Calculated properties

* MoF6* dissociation to MoF5* and F* on Mo/Si-terminated t-MoSi2(110): harmonic transition-state theory on RPBE//rev-vdW-DF2 (remark: DFT didn't follow the whole path) log10(k1/s⁻¹), forward step, T = 200 °C 8.2, log10(k1/s⁻¹), forward step, T = 300 °C 9.0, log10(k1/s⁻¹), forward step, T = 400 °C 9.6, log10 of the reverse reaction rate per site in s⁻¹ at unit coverages and 300 °C -1.7, log10 of the probability of reaction per surface impingement from the gas at 300 °C 0.0